Simulation summary

Within anisotropic Eliashberg theory in r2SCAN, MgB (space group R-3m, no. 166) is found to have an anisotropic Eliashberg T_c (r2SCAN, with any spin-orbit correction) of 23.4 K.
Within anisotropic Eliashberg theory in r2SCAN, hcp magnesium (space group P63/mmc, no. 194) (spin-orbit: if heavy) is found to have an anisotropic Eliashberg T_c (r2SCAN, with any spin-orbit correction) of 0.0 K.